| Crystal | Symmetry | System | Functional | Result |
|---|---|---|---|---|
| FrLiPo | P4/nmm | at 300 K | r²SCAN+rVV10 | median speed of heat-carrying phonons along the lowest-κ direction 0.67 km s⁻¹; median heat-carrier lifetime in the least thermally conductive direction 14 ps |
| Zr2Se3S | Pmn2_1 | at 600 K | r²SCAN+rVV10 | median group speed of heat-carrying modes in the direction of best heat conduction 2.5 km s⁻¹; median τ of heat-carrying phonons along the κ_max direction 6.5 ps |
| BaMg2(AsO4)2 | R-3 | at 600 K | DFT-r2SCAN | median speed of heat-carrying phonons along the lowest-κ direction 1.5 km s⁻¹; median heat-carrier lifetime in the least thermally conductive direction 4.6 ps |
| LiBa2ReN4 | P2_1/m | at 300 K | DFT-r2SCAN | median speed of heat-carrying phonons along the lowest-κ direction 1.3 km s⁻¹; median heat-carrier lifetime in the least thermally conductive direction 9.1 ps |